DFT results

Formula, Space group, System, Theory, Net spin on all the Al atoms [electrons], Net spin on all the C atoms [electrons], Net spin on all the O atoms [electrons]
α-Al2O3, #167, "carbon atom occupying an oxygen lattice site (C_O), q = 0, S = 1, approximate C2 symmetry", r2SCAN on HSE06 geometries, 0.19, 1.43, 0.39